Calculated properties

gaseous PdMe⁻, singlet, anion of: methylpalladium by ωB97X-D3(BJ) → Pd-C distance 2.003 Å